Ti10CSb6 (P-31m) / DFT (r2SCAN) / shortest Ti–C bond length: 2.18 Å / nearest-neighbour Ti–Ti distance: 2.71 Å / shortest Ti–Sb bond length: 2.75 Å
BiGaIn14 (P4/mmm) / DFT (r2SCAN) / DOS at E_F with SOC: 0.43 per eV per atom
MnTaB (Pmma) / DFT (r2SCAN) / average volume per atom: 11 Å3/atom
Ga4La3Ge4 (P2/m) / DFT (r2SCAN) / Im ε_inter at ħω = 0.5 eV: 28 / Im ε_inter at ħω = 0.75 eV: 26 / Im ε_inter at ħω = 1 eV: 23 / Im ε_inter at ħω = 1.25 eV: 22 / Im ε_inter at ħω = 1.5 eV: 22 / Im ε_inter at ħω = 2 eV: 21